DFT results

a shorted capacitor of tetragonal (P4mm) PbTiO3 (001) between Cr(001) electrodes, 16 cation planes thick, ending in TiO2 below and PbO above, bcc Cr strained to fit the film, abrupt single-domain model by r2SCAN+rVV10 (remark: not checked against measurements; carriers spilled into the film in r2SCAN+rVV10, so barriers and fields reflect a pinned band edge, not the interface; sensitive to the k-mesh) → difference between the polarities in the two interfaces' mean electron barrier (polarized up minus down) 0.25 eV